1. monoclinic La$_4$N$_2$Te$_2$Se (C2/m, no. 12): r2SCAN and r2SCAN+rVV10 highest polar longitudinal optical phonon frequency 569 1/cm
2. tetragonal BaMgSbF (P4/nmm, no. 129): r2SCAN and r2SCAN+rVV10 highest polar longitudinal optical phonon frequency 309 1/cm
3. Ba2Ca2BiSbSe (I4mm): r2SCAN and r2SCAN+rVV10 highest polar longitudinal optical phonon frequency 349 1/cm
4. tetragonal Mn$_4$OF$_6$ (P4$_2$/nmc, no. 137): r2SCAN+U and HSE06 highest polar longitudinal optical phonon frequency 556 1/cm
5. CaCuRhF6 (P42nm): r2SCAN highest polar longitudinal optical phonon frequency 521 1/cm
6. RbBiSiS4 (P21/c): r2SCAN and r2SCAN+rVV10 highest polar longitudinal optical phonon frequency 579 1/cm
7. orthorhombic lanthanum hafnium oxynitride (I2$_1$2$_1$2$_1$, no. 24): r2SCAN highest polar longitudinal optical phonon frequency 859 1/cm
8. orthorhombic indium gallium selenide InGaSe$_3$ (Cmc2$_1$, no. 36): r2SCAN and r2SCAN+rVV10 highest polar longitudinal optical phonon frequency 293 1/cm
9. Ga4SnO7 (Pmn21): r2SCAN highest polar longitudinal optical phonon frequency 839 1/cm
10. Ruddlesden-Popper Sr$_3$Mn$_2$O$_7$: r2SCAN+U and PBEsol+U highest polar longitudinal optical phonon frequency 688 1/cm
11. CaMnB2O5 (P21/c): r2SCAN+U and HSE06 highest polar longitudinal optical phonon frequency 1464 1/cm
12. Ba3CoSb2O9 (P63/mmc): r2SCAN+U and HSE06 highest polar longitudinal optical phonon frequency 736 1/cm